We ran PET-OMat-S (machine-learned potential) on intermetallic Co2Pt2Ni (Imm2, orthorhombic) and found that its shear modulus (VRH average) is 81.64 GPa, its VRH Young's modulus is 215.8 GPa, its Poisson's ratio (Voigt–Reuss–Hill average) is 0.322, its longitudinal sound velocity v_l (polycrystalline) is 4.628 km/s, its speed of sound (shear waves, polycrystal) is 2.372 km/s and its θ_D from elastic constants is 336.7 K.

When AgCuBi2O2Se2 (P-4m2) is calculated with WC (remark: doubtful: it includes the strain energy of another functional's geometry), the ΔH_f is -0.65 eV/atom.

When unstrained LiTaO3 (R3c) is measured, the smallest direct gap is 4.9 eV (298 K). We ran HSE12s on lithium metatantalate (LiTaO3) (R-3c, rhombohedral) (+4.5% shear strain between [0001] and [1-100]) and found that its calculated smallest valence-to-conduction band gap at the same k-point is 4.990 eV.

When the nickel germanide NiGe4 (P3121, trigonal) (-1% biaxial strain in the (0001) plane) is calculated with PBEsol, the DOS near E_F (about ±0.4 eV) is 0.384 states/eV per atom, the E_strained − E_unstrained is 2.027 meV per atom and the average in-plane stress (tensile positive) is -1.807 GPa.

We ran HSE06 on intermetallic Ti2VAu (P4/mmm, tetragonal) and found that its lowest q = 0 optical phonon frequency ν_opt (minus sign if imaginary) is 118.0 cm-1.

When the manganese gallium germanide MnGaGe (P4/nmm, tetragonal) (+3.6% biaxial strain in the (001) plane, other dimensions held) is calculated with PBEsol (remark: doubtful), the average nearest-neighbor distance is 2.515 Å and the minimum first-shell distance around Ge is 2.494 Å.

We ran PBEsol on Ca3CuN2O (P4/mmm) (+3% uniaxial strain along [001]) and found that its DOS near E_F (about ±0.2 eV) is 0.532 states/eV per atom, its E_strained − E_unstrained is 8.064 meV per atom and its uniaxial tensile stress (negative in compression) is 5.612 GPa.

We ran r²SCAN on the beryllium ruthenium germanide Be4RuGe (F-43m, cubic) and found that its DOS near E_F (about ±0.2 eV) is 0.145 states/eV per atom, its shear modulus (VRH average) is 73.70 GPa, its VRH Young's modulus is 193.5 GPa, its elastic tensor component C11 is 359.1 GPa, its elastic tensor component C12 is 78.28 GPa and its elastic tensor component C44 is 46.42 GPa.

When Zr2TiV6Mn3 (Immm) (+0.5% uniaxial strain along [001]) is calculated with HSE06, the volume is 14.1 Å3/atom.

We ran rVV10 on C28H10F8Se4 (P21/c) (remark: doubtful) and found that its directional harmonic mean hole mass ⟨1/m_h*⟩⁻¹ is 1.662 m_e.

We ran r²SCAN on Sr2Os4GeP3 (Amm2, orthorhombic) and found that its volume is 18.5 Å3/atom.

We ran rVV10 on lutetium oxide iodide (LuOI) (P4/nmm, tetragonal) (on the lattice of NpOI) and found that its elastic tensor component C33 is 23.30 GPa, its elastic tensor component C44 is 8.02 GPa and its Poisson's ratio (Voigt–Reuss–Hill average) is 0.200.

When Ag2CuNTe4 (I-42m, tetragonal) is calculated with HSE06, the DOS near E_F (about ±0.4 eV) is 0.525 states/eV per atom.

We ran SevenNet-0 (machine-learned potential) on the copper lead fluoride CuPbF6 (R-3, rhombohedral) (remark: doubtful: it relaxed to a cell whose proportions differ from the given one's by over 8%) and found that its volume is 16.0 Å3/atom.

Experiment gives unstrained Zr2Si (tetragonal, I4/mcm) a band gap of 0 eV (metallic, no gap). When dizirconium silicide (Zr2Si) (I4/mcm, tetragonal) (-0.75% uniaxial strain along [001]) is calculated with HSE06, the calculated VBM–CBM gap is 0.00 eV.

When Ge2H6O2S (Cmcm, orthorhombic) (-0.75% uniaxial strain along [010]) is calculated with rVV10, the E_strained − E_unstrained is 0.052 meV per atom and the uniaxial tensile stress (negative in compression) is -0.155 GPa.

When η-trimanganese dinitride (I4/mmm, tetragonal) (spins alternating (110) planes) is calculated with PBEsol, the magnetic moment is 0.00 Bohr magnetons per atom.

When the lead bismuth sulfide Pb2Bi2S7 (Imma, orthorhombic) is calculated with HSE06, the calculated VBM–CBM gap is 0.00 eV.

We ran MVS on carbon dioxide (CO2) (P42/mnm, tetragonal) and found that its m_e* is 0.71 m_e.

We ran LDA on Zr3S2Se2Te2 (P3m1, trigonal) (P3m1 order with 17% unlike pairs) (remark: doubtful: it includes the strain energy of another functional's geometry) and found that its ΔE relative to the P3m1 ordered structure (33% unlike pairs) is 4.117 meV per atom.

When Zn4S2SeTe (I-42m, tetragonal) is calculated with r²SCAN, the m_e* is 0.17 m_e.

We ran SOGGA11 on Mg2AgAlS4 (I-4) and found that its volume is 22.6 Å3/atom.

When the scandium titanium carbide Sc3TiC2 (P63/mmc, hexagonal) (at 6 GPa) is calculated with r²SCAN, the calculated VBM–CBM gap is 0.00 eV.

When the lithium rhenium chloride Li2ReCl6 (P-31m, trigonal) (on the lattice of Li2ReBr6) is calculated with PBEsol+SOC, the magnetic moment is 0.32 Bohr magnetons per atom.